Calculated properties

Formula & System & Method & Remark & Result \\
\hline
the reaction SiH2OC(CH3)(CHC(CH3)(O))* → acac* + SiH2* on Ru(0001) & acac: acetylacetonate & optB88-vdW//rev-vdW-DF2 & not checked against measurements & energy change of the surface reaction, each species adsorbed on its own 0.03 eV \\
Mo(110) surface, no adsorbates or surface termination groups & reaction SiCl4 → SiCl3* + Cl* (dissociative adsorption), 1.12 nm² slab cell & rev-vdW-DF2//r²SCAN+rVV10 & not checked against measurements; other bonds change too & energy of the product relative to the separated reactants -5.60 eV \\